| formula | symmetry | system | method | computed band gap [eV] |
|---|---|---|---|---|
| Cd₄S₃Se | Cm | - | evGW0@r²SCAN | 1.7 |
| Mn-Co compound Mn₅Co | Cmmm | (100) slab, film thickness 3.5 Å | PBEsol | 0.0 |